Simulation summary

At the DFT-r2SCAN level, tetragonal CuPt2Sc (No. 123) shows a density of states N(E) averaged over approximately EF ± 0.2 eV of 0.166 states/eV per atom and a ⟨vF⟩ of 5.731 10⁵ m/s.
At the DFT-PBEsol level, Ta6CN5 (Amm2) shows a volume of 11.4 A^3/atom.